Formula; Symmetry; Method; Perceptual lightness L*; Colour parameter a*; Colour coordinate b*; C*
La2PS; R-3m; r²SCAN+rVV10; 53; -10; -12; 16
Ti2NbV2B6; Cmmm; r²SCAN; 77; 0.00; 4; 4
Ca4BiSbN; I4mm; r²SCAN+rVV10; 48; -4; -17; 17
Ni2As; P4/nmm; r²SCAN; 77; 1; 6; 6
Hf3Cu2Al7; R-3m; r²SCAN; 81; -1; 2; 2
BaCuBi3; Pmn21; r²SCAN+rVV10; 79; 2; 4; 5
ScS; P63/mmc; r²SCAN; 84; -4; 16; 17
TiPd4In3; P4/mmm; r²SCAN; 81; -2; 4; 4
Co5Zn2GaB2; P4/mbm; r²SCAN; 76; 2; 9; 10
ZrPd4As2; P42/mnm; r²SCAN; 76; 4; 4; 5
Ti6RhAu; Pm-3; r²SCAN; 83; -2; 13; 13
Ca5Mg3; I4/mcm; r²SCAN; 93; -2; 6; 7